First-principles data

N₆OP₄ (#58); DFT (r2SCAN); calculated derivative of the smallest direct gap with respect to ln V -6.33 eV; B 159 GPa
CoFeS₂ (#39); r2SCAN+rVV10; calculated derivative of the smallest direct gap with respect to ln V 1.88 eV; volume dependence of the magnetic moment, ∂ln m/∂ln V 0.27; B 27.4 GPa
AlLa₃MgSe₇ (#173); r2SCAN+rVV10; calculated derivative of the smallest direct gap with respect to ln V 3.33 eV; B 52.4 GPa
N₃NbSr₂ (#15); DFT (r2SCAN); calculated derivative of the smallest direct gap with respect to ln V 0.35 eV; B 76.9 GPa
bismuthyl nitrate (#39); r2SCAN+rVV10; calculated derivative of the smallest direct gap with respect to ln V 0.09 eV; B 38.5 GPa
InMg₂O₆V (#146); DFT (r2SCAN); calculated derivative of the smallest direct gap with respect to ln V -1.21 eV; B 154 GPa
As₄Pt₄Ti₃ (#121); DFT (r2SCAN); calculated derivative of the smallest direct gap with respect to ln V 0.21 eV; B 141 GPa
N₄SSr₈ (#216); r2SCAN+rVV10; calculated derivative of the smallest direct gap with respect to ln V -0.15 eV; B 43.2 GPa
In2Ti2O7 (C2/m); DFT (r2SCAN); calculated derivative of the smallest direct gap with respect to ln V -6.08 eV; B 138 GPa
LaNb₃O₉ (#11); DFT (r2SCAN); calculated derivative of the smallest direct gap with respect to ln V -4.87 eV; B 134 GPa
NiSb2F8 (C2/c); r2SCAN+U; calculated derivative of the smallest direct gap with respect to ln V -1.23 eV; volume dependence of the magnetic moment, ∂ln m/∂ln V -0.02; B 14.3 GPa
Bi₂CaO₆Pt (#146); DFT (r2SCAN); calculated derivative of the smallest direct gap with respect to ln V -0.82 eV; B 93.6 GPa
AgBiO2 (P21/m); r2SCAN+rVV10; calculated derivative of the smallest direct gap with respect to ln V 1.18 eV; B 42.3 GPa
F₅KNaNbO (#33); DFT (r2SCAN); calculated derivative of the smallest direct gap with respect to ln V 0.07 eV; B 29.7 GPa
BaC₂O₆Zn (#148); DFT (r2SCAN); calculated derivative of the smallest direct gap with respect to ln V 2.54 eV; B 70.2 GPa